- hcp Co, Re_{Co} center, 1 out of 36: DFT (PBEsol) substitution energy 0.35 eV
- VSe (space group Cmcm), Pt substituting for V, 1 in 16: r2SCAN meta-GGA (remark: doubtful) substitution energy 2.91 eV
- CuSr2O3 (space group No. 71), Bi_{Cu} center, 1 out of 5: PET-MAD-S 1.6 (machine-learned potential) substitution energy 1.33 eV
- Al2AgLiS4 (space group No. 82), As_{S} center, 1 out of 16: DFT (PBEsol) substitution energy 2.68 eV
- B1 YN, Si_{N} center, 1 out of 27: r2SCAN+D3(BJ) substitution energy 6.57 eV
- V5RuGa2 (space group P-4m2), Fe substituting for V (site 1 of 2), 1 in 20: HSE06 hybrid DFT substitution energy 1.85 eV
- Hf4S4SeTe3 (space group No. 156), Nb_{Hf} center (next to 3 S and 3 Se), 1 out of 12: rVV10 substitution energy 2.10 eV
- Mg2In9Sn (space group P4/mmm), Ca substituting for Mg, 1 in 4: DFT (PBEsol) substitution energy -1.07 eV
- SnPb2S2Se (space group No. 6), As_{S} center (site 4 of 4), 1 out of 8: MACE-MPA-0 (machine-learned potential) substitution energy 1.22 eV
- La2W2O9 (space group P-1), Lu substituting for W (6-fold site), 1 in 4: DFT-LDA (remark: doubtful: it includes the strain energy of another functional's geometry) substitution energy 4.73 eV
- NiRh3Ca2 (space group No. 166), Co_{Ni} center, 1 out of 4: BEEF-vdW (remark: doubtful: it includes the strain energy of another functional's geometry) substitution energy 0.54 eV
- SrB2S4 (space group Cc), Cl substituting for S (site 2 of 4), 1 in 24: PET-OMat-S (machine-learned potential) substitution energy 0.44 eV